Calculated properties

When the surface reaction NH(ads) → H(ads) + N(ads) on Al/Ni-terminated NiAl(110) is calculated with harmonic transition-state theory on rev-vdW-DF2 (remark: this method missed its lab check on barriers), the 200 °C forward rate constant, log10(k/s⁻¹) is -3.5, the 300 °C forward rate constant, log10(k/s⁻¹) is -0.5, the 400 °C forward rate constant, log10(k/s⁻¹) is 1.6 and the log10 of the backward rate constant in site⁻¹ s⁻¹ at 300 °C and unit coverages is 1.9.
We ran r2SCAN meta-GGA on a regular Si-Si bond with added H and Cl near the interface of SiO2 on Si(001) (model 2) (depth in Si = 1.9 Å, relative to interface 1) (remark: one site in one model; one charge is only metastable; the same calculation in HSE06 missed its lab check) and found that its +2/+1 CTL with respect to the VBM of Si is -0.48 eV, its +2/0 CTL with respect to the VBM of Si is -1.06 eV and its +1/0 CTL with respect to the VBM of Si is -1.63 eV.
We ran PBE0-D3(BJ)//ωB97X-D3(BJ) on the gas-phase dissociative electron attachment e⁻ + MgH(OEt) → MgH + OEt⁻ (remark: not checked against measurements) and found that its thermochemical threshold at 0 K is 2.37 eV.
We ran optB88-vdW//rev-vdW-DF2 on CH2NH adsorbed on Si/Ti-terminated Ti5Si3(0001) (remark: the same calculation in rev-vdW-DF2 missed its lab check on binding energies; the program warned about an electronic state) and found that its harmonic free energy of adsorption at 10 Pa and 200 °C is -1.43 eV, its harmonic free energy of adsorption at 10 Pa and 300 °C is -1.15 eV and its harmonic free energy of adsorption at 10 Pa and 400 °C is -0.88 eV.
We ran HSE06 hybrid DFT on the complex formed by a single vacancy and a single vacancy in Si (lowest-energy configuration for each charge state) (remark: the spin is unsure) and found that its (0/-1) charge transition level above the VBM at -1.5% hydrostatic volume change is 0.816 eV, its (0/-1) charge transition level above the VBM at +1.5% hydrostatic volume change is 0.794 eV, its defect level (0/-1) above Ev with +2% biaxial strain in the (001) plane, in the energetically preferred orientation is 0.713 eV, its ε(0/-1) − E_VBM for the lowest-energy orientation under [110] uniaxial stress at -1% strain is 0.876 eV and its ε(0/-1) − E_VBM for the lowest-energy orientation under [110] uniaxial stress at +1% strain is 0.797 eV.
We ran r2SCAN+rVV10 on the reaction HfCpCl3 → Hf(C5H5)Cl2* + Cl* (HfCpCl3 = trichloro(cyclopentadienyl)hafnium) on clean TiN(100) (supercell area of 1.16 nm²) (remark: this method missed its lab check on barriers) and found that its surface reaction barrier starting from the adsorbed state is 0.52 eV and its transition-state energy referenced to the reactants at infinite separation is -2.12 eV.
When the reaction Cu* + HI(g) + PMe3(g) → CuI(PMe3)(g) + 0.5 H2(g) at the added Cu atom (originally bonded to 3 Cu) on Cu(111) with a single adatom (cell area 1.37 nm²) is calculated with r2SCAN+rVV10 (remark: not checked against measurements), the overall reaction energy, normalized per atom removed is -1.44 eV.
When oxygen vacancy in amorphous In–Ga–O (In:Ga = 1:1) (average over sites) is calculated with DD-PBE0 + transition-state theory with r2SCAN prefactors (remark: a learned potential made the glass; not checked against measurements), the log₁₀ Γv (Γv in s⁻¹), minimum-barrier vacancy hop, charge +2, T = 100 °C is 2.9, the log₁₀ Γv (Γv in s⁻¹), minimum-barrier vacancy hop, charge +2, T = 250 °C is 5.9 and the log₁₀ Γv (Γv in s⁻¹), minimum-barrier vacancy hop, charge +2, T = 400 °C is 7.5.
When layered hexagonal GaN co-doped with 8.33 cat% Zn and 8.33 cat% Zr, held flat (stress-free, Ga40Zn4Zr4N48 SQS supercell, one configuration) is calculated with r2SCAN+rVV10 (remark: not checked against measurements), the total energy difference with respect to the wurtzite phase is 361.6 meV per formula unit.
We ran r2SCAN meta-GGA on an O atom (bonded to 3 Ga; 3.63 Å from the defect) at an O vacancy (charge +2; the missing O was bonded to 3 Ga; nearest metals Ga at 2.2 Å, Ga at 2.4 Å, Ga at 2.7 Å, Ga at 3.4 Å and Ga at 3.5 Å) in amorphous Ga2O3 (a-Ga2O3) (remark: such values missed their lab check; a learned potential made the glass) and found that its ¹⁷O NMR quadrupolar coupling parameter C_Q is 5.28 MHz and its EFG asymmetry parameter η is 0.26.
We ran rev-vdW-DF2//r2SCAN+rVV10 on the reaction N-H* + MoO2Cl2 → N-MoO2Cl* + HCl at a full inhibitor layer of 1,2,4-triazole (bound by triazole + NH2* → C2H2N3* + NH3; 3.4 per nm²), less one molecule per cell, on amorphous Si3N4 film surface with NH2 and NH site densities of 4.3 and 4.3 nm⁻², respectively (supercell area of 1.16 nm²) (remark: not checked against measurements; its edge-sharing tetrahedra may be unusually reactive; one patch of a glass that a learned potential made; the slab has a lower form) and found that its transition-state energy referenced to the reactants at infinite separation is 0.40 eV, its surface reaction barrier starting from the adsorbed state is 1.65 eV, its reaction energy from the separated reactants to the adsorbed products is 0.27 eV and its reaction energy from the separated reactants to the separated products is 0.51 eV.
When a single Cu adatom on one layer of pseudomorphic Ag on Pt(111) is calculated with r2SCAN+rVV10 (remark: this method missed its lab check on metal adatoms; the slab's magnetism may be an artefact; the added element's arrangement is assumed), the Eb of the adatom relative to the free atom (negative = bound) is -2.920 eV.
When interstitial Fe at the intrinsic stacking fault on (111) in cubic Ge [Fd-3m] (net charge 0 e) is calculated with r2SCAN (VASP) (remark: not checked against measurements), the E_seg at the most favorable fault site, negative for attraction to the fault is -0.136 eV.
We ran RPBE at r2SCAN's lattice on the complex formed by C on the O site and In on the Hf site in monoclinic HfO2 (C1-symmetric defect at the 3-fold O site, q = 0) and found that its C-O bond distance at the defect site is 1.448 Å.
When the gas-phase dissociation GeF(NH2)3 → Ge(NH2)3 + F is calculated with CCSD(T)//ωB97X-D3(BJ) (remark: not checked against measurements), the bond dissociation energy (BDE) at 0 K is 5.72 eV.
We ran PBE0-D3(BJ)//ωB97X-D3(BJ) on the gas-phase dissociative electron attachment e⁻ + TiF4(NMe3) → TiF4⁻ + NMe3 (remark: not checked against measurements) and found that its thermochemical threshold at 0 K is -0.67 eV.